Simulation summary

Within HSE06+D3, CH4N2Se [P-421m] is found to have a calculated Eg of 4.51 eV.
monoclinic Sb3 Sc1 Se4 Te2 [Cm] (-2% uniaxial strain along [010]) was studied in GW (G0W0@r2SCAN), where its calculated Eg equals 1.00 eV.
rhombohedral C1 O1 Se1 [R3m] was studied in HSE06+D3, where its calculated Eg equals 5.30 eV.
Within HSE06, trigonal Fe1 O6 Ru1 Sr1 [P312] is found to have a calculated Eg of 1.79 eV.